When an ordered monolayer of the carboxylic acid C13H10O2 (R-COOH → RCOO* + H*, R = biphenyl-4-yl, H* on a surface anion) on pristine GaN(10-10) (areal density 2.43 nm⁻², 2-molecule supercell) is calculated with r²SCAN+rVV10 on rev-vdW-DF2 geometries (remark: this kind of calculation missed its lab check; such changes were mostly too negative), the ΔΦ (vacuum level shift, no band bending) is -1.20 eV.
We ran DD-PBE0 on HSE06 geometries on a pair made of interstitial O and Hf substituting for Zr in baddeleyite (ZrO2) (charge -1, spin 1/2, about C1 symmetry, nucleus: O with 2 O at 2.04 to 2.33 Å and 3 Zr at 2.11 to 2.35 Å, part of the defect and with the most spin) (remark: this charge is never the stable one) and found that its Fermi contact hyperfine coupling a_iso of ¹⁷O is -51.5 MHz, its anisotropic ¹⁷O hyperfine coupling constant b (A∥ = a + 2b) is -95.7 MHz, its ¹⁷O nuclear quadrupole coupling e²Qq/h is -8.46 MHz and its N↑ − N↓ in the atom's Voronoi cell is 0.592 electrons.
When boron ingress at the (100) face of tungsten (boron at 1.2 atoms per nm², moving from its lowest energy minimum at depths up to 2.15 Å to its lowest at depths of 2.15 to 4.3 Å) is calculated with RPBE on rescaled rev-vdW-DF2 geometries (remark: not checked against measurements; a host atom moved far off its site; a lower route may have been missed), the overall ΔE‡ (no ZPE correction) is 3.24 eV.
We ran DD-PBE0 on HSE06 geometries on a pair made of Ti substituting for Hf and Ba substituting for Hf in monoclinic HfO2 (P21/c) (charge -1, spin 1/2, about C1 symmetry, nucleus: Hf with 7 O at 2.01 to 2.32 Å, 2.11 Å from the atom with the most spin) (remark: this charge is never the stable one; the isotropic part lacks core polarization) and found that its ¹⁷⁷Hf isotropic hyperfine parameter a_iso is -13.6 MHz and its axial part (A∥ − A_iso)/2 of the ¹⁷⁷Hf hyperfine tensor is -0.49 MHz.
When HCOOH* → CHOH* + O* on Ru(0001) precovered with 9.8 O/nm² (simulation cell of 1.02 nm² in the surface plane) is calculated with rev-vdW-DF2 (remark: the barrier may be too high, as the path starts above the reactants' lowest state), the transition-state O–C bond length for the bond being broken is 2.13 Å, the abs(ν_imag) at the TS, rigid slab is 249 cm^-1, the net charge on the adsorbate at the saddle point (Bader partitioning) is -0.49 e and the zero-point energy contribution to the forward activation barrier is -0.05 eV.
When a surface O atom (bonded to H and Si, and to Ru of the adsorbate; level with the adsorbate-free surface's top heavy atom) beside the adsorbed product of the step O-Ru(C5H5)* + O3 → O-Ru(C5H5O3)* (earlier: RuCp2 binds at O-H and loses Cp as CpH) on low-cristobalite SiO2 (101) facet terminated by single silanols at 4.9/nm² (areal coverage of 0.61 per square nanometer) is calculated with PBEsol ΔSCF on r²SCAN+rVV10 geometries (remark: its lab check passed, but had no case like this; the product may have lower forms), the O 1s binding energy (referenced to the vacuum level of the adsorbate-free surface, calibrated to one measured line) is 539.00 eV and the O 1s BE shift from the substrate signal is 1.06 eV.
We ran r2SCAN on undissociated screw dislocation with interstitial Zr at its core, in Si (Fd-3m) (Burgers vector 1/2⟨110⟩, line along ⟨110⟩, core structure: glide set, reconstructed with a double period, one defect per 15.4 Å of line) and found that its shortest interatomic distance to Zr at the core in charge state 0 is 2.61 Å, its q_Löwdin(Zr) at the dislocation core, defect charge q = 0 is 0.48 e, its core-centre distance of the minimum-energy site, charge 0 is 1.8 Å and its percentage excess in Voronoi volume, in the pristine core, at its preferred site in charge state 0 is 2.9 %.
When subsurface interstitial F under the Mo(100) surface (1.3 F atoms/nm², most stable site up to 2.15 Å deep) is calculated with rev-vdW-DF2 (remark: this method missed its lab check on pure metals), the F absorption energy relative to gas-phase HF − ½ H2 (negative = exothermic) is 3.57 eV and the relative energy vs. surface F is 5.26 eV.